DFT results

At the PBEsol ΔSCF on r2SCAN+rVV10 geometries level, an Al atom (in C2H5Al; bonded to 2 C, and to 2 O of the surface) of the adsorbed product of the step O-AlMe2* + O → O-AlMe(CH2)* + OH (earlier: AlMe3 monomer binds at O-H and loses Me as CH4) on hydroxylated (0001) surface of α-Al2O3 with a bridging OH density of 15.3 nm⁻² (coverage 0.73 per nm²) (remark: its lab check passed, but had no case like this; its calibration, in a metal, may not carry over; the product may have lower forms) shows an EB(Al 2p3/2) (adsorbate-free surface E_vac = 0, calibrated to one experimental line) of 77.15 eV.